Computed values

Zr3SnO8 (space group P2) by a fit to the RPA's screening (on r²SCAN's bands) -> range-separation parameter 1.44 Å⁻¹
tetragonal TiNi$_{6}$Ge (space group P4/mmm) by DFT (r2SCAN) -> E$_{f}$ -0.35 eV per atom